DFT results

Ga1 O18 Ti36 [P-3m1] | r2SCAN | crystal density: 5.17 g/cm³ | E_hull (compound itself excluded from the hull): 22 meV atom⁻¹ | crystal binding energy relative to isolated atoms: 5.99 eV per atom | electronic density of states at the Fermi level N(E_F): 0.32 per eV per atom
Au4 Li3 Mn1 Sn4 [P-43m] | r2SCAN | crystal density: 8.76 g/cm³ | E_hull (compound itself excluded from the hull): 18 meV atom⁻¹ | crystal binding energy relative to isolated atoms: 3.24 eV per atom | electronic density of states at the Fermi level N(E_F): 0.39 per eV per atom